DFT results

TiSTe (P-3m1)
functional: GGA-PBE
computed energy gap: 0.00 eV

Sn3ZnMn2Sr2 (I4mm)
functional: SevenNet-0 (machine-learned potential)
formation enthalpy: -0.13 eV atom⁻¹

Mn3NiP2 (Pmc21)
functional: GGA-PBE
highest spin magnetic moment among all atomic sites: 2.700 μ_B

columbite titanium(IV) oxide, -1% uniaxial deformation along [010]
functional: GFN1-xTB (tight binding)
remark: doubtful
electron band mass: 3.78 m_0
measured: unstrained TiO2 (anatase, I41/amd): electron mass = 1 m_e (smallest effective mass, slightly oxygen-deficient)